Simulation summary

crystal & space group & system & method & remark & result \\
\hline
YHfPt4Si2 & Amm2 & - & r²SCAN & - & mean net atomic charge of Y from Bader analysis 1.78 e; mean net atomic charge of Hf from Bader analysis 1.91 e; mean net atomic charge of Pt from Bader analysis -1.27 e; mean net atomic charge of Si from Bader analysis 0.70 e \\
Ba2RhPdSn4 & Amm2 & - & r²SCAN & metallic, and in good metals electrons carry most of the heat & Pugh's ductility index (B/G) 2.52; speed of sound (longitudinal) 3.43 km s⁻¹; v$_{t}$ 1.75 km s⁻¹; mean acoustic wave velocity 1.96 km s⁻¹; Debye temp. 194 K; theoretical minimum κ$_{L}$ 0.42 W/mK \\
PtSrBa$_{3}$ & C2/m, No. 12 & - & r2SCAN+rVV10 & - & saturation magnetisation μ_0M_s 0.019 T; spin polarization ratio at the Fermi level 22 % \\
Rh$_{4}$LaBa & F-43m, No. 216 & - & r²SCAN & - & interband contribution to ε$_{2}$ at 3 eV 17; interband contribution to ε$_{2}$ at 5 eV 8.7 \\
YNi3Zn2 & Cmmm & - & r²SCAN & - & reflectivity (450 nm) 55 %; reflectivity (550 nm) 61 %; reflectivity (633 nm) 61 %; reflectivity (650 nm) 61 % \\
Ag$_{4}$Y$_{3}$Ge$_{4}$ & Immm, No. 71 & - & r²SCAN & - & interband ε$_{2}$ averaged over 800–2500 nm 18 \\
PtPd$_{6}$CaSr$_{2}$B$_{2}$ & R-3m, No. 166 & - & r²SCAN & - & closest Pd–B contact distance 2.14 Å; closest Pd–Pt contact distance 2.89 Å; closest Ca–Pd contact distance 3.13 Å; closest Sr–Pt contact distance 3.25 Å \\
Ca2VO4 & I-42d & - & r2SCAN+U & - & mean Ca Bader volume 12.6 Å3; mean V Bader volume 8.8 Å3; mean O Bader volume 17.5 Å3 \\
Ba4Au3Ga & Pmm2 & - & r²SCAN & - & Ga 4p electron count per atom (filled states) 3.0; occupied Ga 4p band centre relative to E$_{F}$ -1.41 eV \\
Ta$_{4}$TiSe$_{8}$ & P6$_{3}$/mmc, No. 194 & - & r²SCAN & - & DOS at E$_{F}$ 0.34 per eV per atom \\
ScY$_{2}$Tl$_{3}$S$_{6}$ & C2/m, No. 12 & - & r2SCAN+rVV10 & - & E(VB) − E(VB−1) 1.03 eV \\
Sn$_{2}$GaAgSr & I-4m2, No. 119 & - & r²SCAN & - & DOS at E$_{F}$ 0.24 per eV per atom \\
KEuBr3 & R-3 & - & r2SCAN+rVV10 & - & energy above the convex hull 53 meV/atom; cohesive energy of the solid 3.71 eV atom⁻¹; mass per unit volume 3.81 g/cm3 \\
RhTi$_{2}$C & R-3m, No. 166 & - & r²SCAN & - & mean net atomic charge of Ti from Bader analysis 1.56 e; mean net atomic charge of Rh from Bader analysis -1.17 e; mean net atomic charge of C from Bader analysis -1.95 e \\
W$_{3}$Nb$_{6}$Ta & P2$_{1}$/m, No. 11 & - & r²SCAN & - & Ta 5d electron count per atom (filled states) 3.9; occupied Ta 5d band centre relative to E$_{F}$ -1.71 eV; Nb 4d electron count per atom (filled states) 4.3; occupied Nb 4d band centre relative to E$_{F}$ -1.90 eV; W 5d electron count per atom (filled states) 4.9; occupied W 5d band centre relative to E$_{F}$ -1.95 eV \\
La4Pt3Sn & Pmm2 & 119Sn Mössbauer spectrum & r²SCAN & - & Sn isomer shift δ (vs. CaSnO$_{3}$ or SnO$_{2}$) 1.97 mm/s; nuclear quadrupole splitting of Sn 0.60 mm/s; main component V$_{zz}$ of the EFG tensor at Sn -7.18 ×10²¹ V/m²; Sn quadrupolar asymmetry parameter η$_{Q}$ 0.13 \\
Bi$_{2}$Au$_{2}$RbCs$_{3}$ & Pm, No. 6 & - & r2SCAN+rVV10 & - & mean net atomic charge of Cs from Bader analysis 0.70 e; mean net atomic charge of Rb from Bader analysis 0.73 e; mean net atomic charge of Au from Bader analysis -0.71 e; mean net atomic charge of Bi from Bader analysis -0.71 e \\
cubic Pr$_{3}$InO & Pm-3m & - & r²SCAN & - & CIE 1976 lightness 82; a* coordinate in CIELAB color space -2; CIE 1976 b* coordinate 3; C* (CIELAB color) 3 \\
Ba$_{3}$C$_{2}$N$_{4}$ & Immm, No. 71 & - & r²SCAN & - & plasmonic quality factor −ε$_{1}$/ε$_{2}$ at 633 nm 0.22; solar-weighted absorptance of an optically thick sample 61 %; luminous transmittance of a 10 nm thick film 65 %; bandwidth of hyperbolic dispersion 0.41 eV; interband ε$_{2}$ averaged over 800–2500 nm 12 \\
SrLaB$_{2}$O$_{6}$ & C2/c, No. 15 & - & HSE & - & calculated E$_{g}$ 0.00 eV \\
Y2MnPt9 & P4/mmm & - & r²SCAN & - & μ_Mn 4.16 μ_B \\
Ni$_{8}$Fe$_{2}$Si & C2/m, No. 12 & - & r²SCAN & - & saturation magnetisation μ_0M_s 1.00 T; spin polarization ratio at the Fermi level -48 % \\
SnBi$_{12}$O$_{20}$ & I23, No. 197 & - & r²SCAN & - & Sn 5p electron count per atom (filled states) 1.0; barycentre of the filled part of the Sn 5p band referenced to the valence band edge E$_{v}$ -3.45 eV; O 2p electron count per atom (filled states) 5.0; barycentre of the filled part of the O 2p band referenced to the valence band edge E$_{v}$ -2.32 eV \\
Ag$_{5}$TlF$_{6}$ & C2/m, No. 12 & - & r²SCAN & - & E(VB) − E(VB−1) 0.00 eV \\
Ga$_{2}$PdNiLa & P4/nmm, No. 129 & - & r²SCAN & - & DOS at E$_{F}$ 0.63 per eV per atom \\
Ni$_{5}$YbSi$_{3}$ & Pnma, No. 62 & - & r²SCAN & - & mean atomic volume 12.7 Å³/atom \\
WTlNaF$_{6}$ & P-31c, No. 163 & - & r2SCAN+U & - & formation energy per atom -2.64 eV atom⁻¹ \\
Ni$_{2}$Fe$_{7}$Y$_{3}$ & R-3m, No. 166 & - & r²SCAN & - & μ_Ni 0.67 μ_B \\
PuIn$_{2}$KI$_{6}$ & R3, No. 146 & - & r2SCAN+U & - & energy above the convex hull 29 meV/atom; mass per unit volume 4.42 g/cm3 \\
Ag$_{2}$BaSiSe$_{2}$S$_{2}$ & C2, No. 5 & - & r2SCAN+rVV10 & - & elastic tensor component C$_{11}$ 75.7 GPa; elastic tensor component C$_{12}$ 37.0 GPa; elastic tensor component C$_{13}$ 40.6 GPa; elastic tensor component C$_{22}$ 58.4 GPa; elastic tensor component C$_{23}$ 41.9 GPa; elastic tensor component C$_{33}$ 78.9 GPa \\
KCsGeSe$_{2}$S & C2/m, No. 12 & - & r2SCAN+rVV10 & - & Cs 5p electron count per atom (filled states) 6.0; barycentre of the filled part of the Cs 5p band referenced to the valence band edge E$_{v}$ -7.67 eV; K 3p electron count per atom (filled states) 6.0; barycentre of the filled part of the K 3p band referenced to the valence band edge E$_{v}$ -13.08 eV; Ge 4s electron count per atom (filled states) 1.2; barycentre of the filled part of the Ge 4s band referenced to the valence band edge E$_{v}$ -9.32 eV \\
Ba3TlBr & P21/m & - & r2SCAN+rVV10 & - & Ba 5d projected DOS at the Fermi level (states/eV per Ba atom) 0.52; Tl 6s projected DOS at the Fermi level (states/eV per Tl atom) 0.021; Tl 6p projected DOS at the Fermi level (states/eV per Tl atom) 0.63; Br 4p projected DOS at the Fermi level (states/eV per Br atom) 0.017 \\